With DFT-HSE06, we obtain for a Cu–La defect pair (Cu$_{i}$–La$_{Al}$) in alpha-aluminum(III) oxide (space group R$\bar{3}$c, no. 167) (charge +3, spin 1, about C1 symmetry, nucleus: O with 4 Al at 1.89 to 2.16 Å and 1 Cu at 1.93 Å, 1.93 Å from the atom with the most spin) a smallest-magnitude principal value of the ¹⁷O hyperfine tensor of -4.40 MHz, a principal component of A(¹⁷O) with the second-largest magnitude of -4.49 MHz, a ¹⁷O principal hyperfine coupling constant (largest in magnitude) of -45.7 MHz and a core correction A$_{1c}$ to the ¹⁷O Fermi-contact hyperfine coupling of 10.7 MHz.
Calculations on Y on Hf's site in HfZrO4 (space group Pc) (polar orthorhombic phase, Hf and Zr in alternate (001) planes, charge 0, spin 1/2, about C1 symmetry, nucleus: O with 1 Hf at 2.02 Å, 1 Zr at 2.14 Å and 1 Y at 2.43 Å, 2.36 Å from the atom with the most spin) with DFT-HSE06 (remark: a lower, rearranged state exists; the defect's images may have set the spin's place) yield a smallest-magnitude principal value of the ¹⁷O hyperfine tensor of 13.5 MHz, a principal component of A(¹⁷O) with the second-largest magnitude of 14.5 MHz, a ¹⁷O principal hyperfine coupling constant (largest in magnitude) of -144 MHz and a core correction A$_{1c}$ to the ¹⁷O Fermi-contact hyperfine coupling of 45.4 MHz.
With DFT-HSE06, we obtain for Ag on Zn's site next to S on O's site in wurtzite ZnO (space group P63mc) (charge 0, spin 1/2, about C3v symmetry, nucleus: O with 4 Zn at 2.01 to 2.02 Å, 2.67 Å from the atom with the most spin) a smallest-magnitude principal value of the ¹⁷O hyperfine tensor of -17.2 MHz, a principal component of A(¹⁷O) with the second-largest magnitude of -17.2 MHz, a ¹⁷O principal hyperfine coupling constant (largest in magnitude) of -31.8 MHz and a core correction A$_{1c}$ to the ¹⁷O Fermi-contact hyperfine coupling of 3.76 MHz.
Calculations on a Na–S defect pair (Na$_{i}$–S$_{O}$) in quartz (silicon(IV) oxide) (space group P3$_2$21, no. 154) (charge 0, spin 1/2, about C1 symmetry, nucleus: O with 2 Si at 1.59 to 1.70 Å and 1 Na at 2.17 Å, 1.7 Å from the atom with the most spin) with DFT-HSE06 yield a smallest-magnitude principal value of the ¹⁷O hyperfine tensor of -27.3 MHz, a principal component of A(¹⁷O) with the second-largest magnitude of -27.6 MHz, a ¹⁷O principal hyperfine coupling constant (largest in magnitude) of -34.1 MHz and a core correction A$_{1c}$ to the ¹⁷O Fermi-contact hyperfine coupling of 1.00 MHz.
With DFT-HSE06, we obtain for a La–F defect pair (La$_{Hf}$–F$_{O}$) in tetragonal hafnium(IV) silicate (space group I4$_1$/amd, no. 141) (charge -1, spin 1/2, about Cs symmetry, nucleus: O with 1 Si at 1.65 Å and 2 Hf at 2.08 to 2.27 Å, 1.65 Å from the atom with the most spin, mean of 2 alike) (remark: this charge is never the stable one) a smallest-magnitude principal value of the ¹⁷O hyperfine tensor of -48.8 MHz, a principal component of A(¹⁷O) with the second-largest magnitude of -49.2 MHz, a ¹⁷O principal hyperfine coupling constant (largest in magnitude) of -73.9 MHz and a core correction A$_{1c}$ to the ¹⁷O Fermi-contact hyperfine coupling of 5.66 MHz.
Calculations on Ru on Sn's site in rutile SnO2 (space group P42/mnm) (charge 0, spin 1, about D2h symmetry, nucleus: O with 1 Ru at 2.01 Å and 2 Sn at 2.07 Å, 2.01 Å from the atom with the most spin, mean of 4 alike) with DFT-HSE06 yield a smallest-magnitude principal value of the ¹⁷O hyperfine tensor of 2.74 MHz, a principal component of A(¹⁷O) with the second-largest magnitude of 4.46 MHz, a ¹⁷O principal hyperfine coupling constant (largest in magnitude) of -13.8 MHz and a core correction A$_{1c}$ to the ¹⁷O Fermi-contact hyperfine coupling of 3.70 MHz.
With DFT-HSE06, we obtain for Mg on Hf's site next to interstitial Cu in monoclinic HfO2 (space group P21/c) (charge 0, spin 1/2, about C1 symmetry, nucleus: O with 1 Cu at 1.91 Å, 2 Hf at 2.07 to 2.16 Å and 1 Mg at 2.14 Å, 1.91 Å from the atom with the most spin) a smallest-magnitude principal value of the ¹⁷O hyperfine tensor of -28.8 MHz, a principal component of A(¹⁷O) with the second-largest magnitude of -29.2 MHz, a ¹⁷O principal hyperfine coupling constant (largest in magnitude) of -73.6 MHz and a core correction A$_{1c}$ to the ¹⁷O Fermi-contact hyperfine coupling of 11.5 MHz.
With DFT-HSE06, we obtain for Mo substituting for Zr in m-zirconium(IV) oxide (charge -1, spin 3/2, about C1 symmetry, nucleus: O with 3 Zr at 2.14 to 2.25 Å and 1 Mo at 2.16 Å, 2.16 Å from the atom with the most spin) a smallest-magnitude principal value of the ¹⁷O hyperfine tensor of 0.27 MHz, a principal component of A(¹⁷O) with the second-largest magnitude of 0.43 MHz, a ¹⁷O principal hyperfine coupling constant (largest in magnitude) of 3.58 MHz and a core correction A$_{1c}$ to the ¹⁷O Fermi-contact hyperfine coupling of 0.79 MHz.
Calculations on Cr substituting for Ti in anatase (titanium(IV) oxide) (charge 0, spin 1, about C2v symmetry, nucleus: O with 2 Ti at 1.88 to 1.89 Å and 1 Cr at 2.06 Å, 2.06 Å from the atom with the most spin) with DFT-HSE06 yield a smallest-magnitude principal value of the ¹⁷O hyperfine tensor of 1.16 MHz, a principal component of A(¹⁷O) with the second-largest magnitude of 3.41 MHz, a ¹⁷O principal hyperfine coupling constant (largest in magnitude) of -3.45 MHz and a core correction A$_{1c}$ to the ¹⁷O Fermi-contact hyperfine coupling of -0.05 MHz.
Calculations on Rh substituting for Ge in tetragonal germanium(IV) oxide (charge +1, spin 1, about D2h symmetry, nucleus: O with 2 Ge at 1.89 to 1.95 Å and 1 Rh at 1.91 Å, 1.91 Å from the atom with the most spin, mean of 4 alike) with DFT-HSE06 yield a smallest-magnitude principal value of the ¹⁷O hyperfine tensor of 5.38 MHz, a principal component of A(¹⁷O) with the second-largest magnitude of 6.44 MHz, a ¹⁷O principal hyperfine coupling constant (largest in magnitude) of -36.1 MHz and a core correction A$_{1c}$ to the ¹⁷O Fermi-contact hyperfine coupling of 11.1 MHz.
With DFT-HSE06, we obtain for a Na–Ga defect pair (Na$_{Mg}$–Ga$_{Mg}$) in B1 magnesium monoxide (charge -1, spin 1/2, about C2v symmetry, nucleus: O with 4 Mg at 2.02 to 2.12 Å, 1 Ga at 2.09 Å and 1 Na at 2.23 Å, 2.09 Å from the atom with the most spin, mean of 2 alike) (remark: this charge is never the stable one) a smallest-magnitude principal value of the ¹⁷O hyperfine tensor of -103 MHz, a principal component of A(¹⁷O) with the second-largest magnitude of -103 MHz, a ¹⁷O principal hyperfine coupling constant (largest in magnitude) of -136 MHz and a core correction A$_{1c}$ to the ¹⁷O Fermi-contact hyperfine coupling of 6.77 MHz.
With DFT-HSE06, we obtain for Tc substituting for Ti in antiferrodistortive strontium titanium trioxide (charge -1, spin 1, about C2h symmetry, nucleus: O with 1 Ti at 1.93 Å, 1 Tc at 1.98 Å and 2 Sr at 2.68 to 2.69 Å, 1.98 Å from the atom with the most spin, mean of 2 alike) (remark: some of the distortion may be the host's own) a smallest-magnitude principal value of the ¹⁷O hyperfine tensor of -2.23 MHz, a principal component of A(¹⁷O) with the second-largest magnitude of -3.23 MHz, a ¹⁷O principal hyperfine coupling constant (largest in magnitude) of 7.10 MHz and a core correction A$_{1c}$ to the ¹⁷O Fermi-contact hyperfine coupling of 4.34 MHz.
With DFT-HSE06, we obtain for a Mg–C defect pair (Mg$_{Ga}$–C$_{O}$) in β-gallium sesquioxide (space group C2/m, no. 12) (charge +2, spin 1/2, on the O site with 3 Ga at a mean 1.91 Å and the Ga site with 6 O at a mean 2.00 Å, about C1 symmetry, nucleus: O with 1 C at 1.37 Å and 2 Ga at 1.94 to 2.19 Å, 1.37 Å from the atom with the most spin) a smallest-magnitude principal value of the ¹⁷O hyperfine tensor of 5.74 MHz, a principal component of A(¹⁷O) with the second-largest magnitude of 7.39 MHz, a ¹⁷O principal hyperfine coupling constant (largest in magnitude) of -38.7 MHz and a core correction A$_{1c}$ to the ¹⁷O Fermi-contact hyperfine coupling of 10.5 MHz.
Calculations on Mn substituting for Y in bixbyite yttrium sesquioxide (charge +1, spin 3/2, on the Y site with 6 O at a mean 2.28 Å, about S6 symmetry, nucleus: O with 1 Mn at 2.00 Å and 3 Y at 2.34 to 2.36 Å, 2.0 Å from the atom with the most spin, mean of 6 alike) with DFT-HSE06 yield a smallest-magnitude principal value of the ¹⁷O hyperfine tensor of -3.30 MHz, a principal component of A(¹⁷O) with the second-largest magnitude of -3.71 MHz, a ¹⁷O principal hyperfine coupling constant (largest in magnitude) of 9.68 MHz and a core correction A$_{1c}$ to the ¹⁷O Fermi-contact hyperfine coupling of -1.80 MHz.
Calculations on a H–O defect pair (H$_{i}$–O$_{N}$) in hexagonal boron nitride (at the measured lattice, charge +1, spin 1/2, about Cs symmetry, nucleus: O with 3 B at 1.47 to 1.55 Å, part of the defect, 2.21 Å from the atom with the most spin) with DFT-HSE06 yield a smallest-magnitude principal value of the ¹⁷O hyperfine tensor of -23.4 MHz, a principal component of A(¹⁷O) with the second-largest magnitude of -23.7 MHz, a ¹⁷O principal hyperfine coupling constant (largest in magnitude) of -44.2 MHz and a core correction A$_{1c}$ to the ¹⁷O Fermi-contact hyperfine coupling of 5.09 MHz.